First-principles data

dissociation of adsorbed MoBr₄ into adsorbed MoBr₃ and Br on the I-covered, Si-terminated Mo₃Si(110) surface (5.9 I nm⁻²), 1.35 nm² surface supercell by harmonic transition-state theory on optB88-vdW//rev-vdW-DF2 (remark: the same calculation in rev-vdW-DF2 missed its lab check on clean surfaces' barriers; an adsorbed state may be short-lived; may be too fast, as any rise to the separated fragments isn't counted) → log10 of the forward rate constant in s⁻¹ (200 °C) 5.2, log10 of the forward rate constant in s⁻¹ (300 °C) 6.2, log10 of the forward rate constant in s⁻¹ (400 °C) 7.0
the reaction CHNH* → CNH* + H* on Pt(111) by harmonic transition-state theory on r²SCAN+rVV10//rev-vdW-DF2 (remark: the same calculation in rev-vdW-DF2 missed its lab check on barriers) → log10 of the forward rate constant in s⁻¹ (200 °C) 5.2, log10 of the forward rate constant in s⁻¹ (300 °C) 6.6, log10 of the forward rate constant in s⁻¹ (400 °C) 7.6, log10 of the backward rate constant in s⁻¹ (300 °C, per site at unit coverages) 3.8